Task: estimate the BLYP result for orthorhombic MgRh4Al3 (#65).
Answer: D(E) averaged from about 0.2 eV below to about 0.2 eV above EF 0.176 states/eV per atom